Simulation summary

Compound & Space group & Method & Result \\
\hline
Li2NiF4 (lithium tetrafluoronickelate(II)) & No. 65 & a learned potential, on slabs that it relaxed and DFT didn't & mean surface energy γ of the equilibrium morphology (slabs relaxed by ML force field, not by DFT) 0.42 J/m2; surface area share of the dominant form in the equilibrium morphology (slabs relaxed by ML potential, not DFT) 33 %; flatness of the equilibrium crystal shape from slabs relaxed with a machine-learning potential rather than DFT 1.01; Wulff shape elongation (MLIP-relaxed slabs, no DFT relaxation) 1.14; sphericity Ψ of the Wulff construction from slabs optimized with a machine-learned interatomic potential and not with DFT 0.92 \\
barium aluminum silicide BaAlSi & No. 187 & PBE & mass density 3.83 g/cc; energy above the lowest-energy combination of other phases -29 meV per atom; cohesive energy 3.69 eV per atom; electronic DOS g(EF) 0.53 per eV per atom \\
scandium iridium carbide ScIr3C & No. 221 & r2SCAN & enthalpy of formation -0.27 eV per atom \\
α-NaAlO2 & R-3m & G0W0 from r²SCAN & offset of the smallest direct gap above the band gap in G0W0 starting from r2SCAN 0.00 eV \\